{"compound": "triclinic Ta2NbW3C5", "space_group": "P1", "method": "vdW-DF-cx", "remark": "doubtful: it includes the strain energy of another functional's geometry", "mixing energy relative to Nb3W3C5 and Ta3W3C5 in the Cm structure [meV atom⁻¹]": -1.320}
{"compound": "monoclinic TaNb2W3C5", "space_group": "Cm", "method": "vdW-DF-cx", "remark": "doubtful: it includes the strain energy of another functional's geometry", "mixing energy relative to Nb3W3C5 and Ta3W3C5 in the Cm structure [meV atom⁻¹]": -4.964}